According to r²SCAN, Dy2Cu2As [P6_3/mmc, #194] (remark: 4f levels left out) has a calculated band gap of 0.00 eV.
According to HSE06, ZnSbAsO6 [P312] has a calculated band gap of 3.93 eV.
At the r²SCAN level, Ba2TiPoO6 [Fm-3m, #225] shows a calculated band gap of 2.47 eV.
At the HSE06 level, CaPbI4 [Pmma, #51] shows a calculated band gap of 2.44 eV.
According to GW (G0W0@r2SCAN), InSiTe3 [P-31m, #162] has a calculated band gap of 1.07 eV.
According to r²SCAN, La3Th5P8 [C2/m, #12] has a calculated band gap of 0.00 eV.
At the HSE06 level, SrSnS2 [Fd-3m, #227] shows a calculated band gap of 2.33 eV.
According to DD-r2SCANH with spin-orbit coupling, Ba2Sr4N3H3 [Cm] has a calculated band gap of 3.02 eV.
At the G0W0 with spin-orbit coupling level, Li2PtH4 [I4/mmm, #139] shows a calculated band gap of 3.58 eV.
At the HSE06 level, Ba3TiNb2O10 [Cmcm, #63] shows a calculated band gap of 2.77 eV.
At the r²SCAN level, Nd2TiO5 [Pnma] (remark: 4f levels left out) shows a calculated band gap of 3.88 eV.
According to HSE06, Rb2KInF6 [I4/m, #87] has a calculated band gap of 7.63 eV.